According to ωB97X-D3(BJ), gaseous SO2H2⁻ (doublet, anion of: dihydridodioxosulfur) (remark: the ion is at best metastable) has a S–O distance (center to ligand) of 1.479 angstrom, a S–H distance (center to ligand) of 1.497 angstrom, a H–S–H interatomic angle of 148 degrees, a H–S–O valence angle of 98 degrees and an O–S–O interatomic angle of 118 degrees.